DFT results

According to PET-MAD-S 1.6 (machine-learned potential), the (110) tetragonal intermetallic TaAu4 surface (No. 139) (thickness t = 8.2 Å) has a surface energy of 1.5 J/m2.
At the MACE-MPA-0 (machine-learned potential) level, monoclinic SiGe5O12 (No. 8) shows a formation energy of -2.0 eV/atom.
According to HSE, the (100) surface of RbCaCl3 (I4/mcm) (14.7 Å film) has a calculated smallest direct gap of 6.153 eV.
At the r²SCAN+SOC level, Sr5Au2Ga (Fmmm) shows a density of states within about 0.4 eV of the Fermi level of 0.739 states/eV per atom.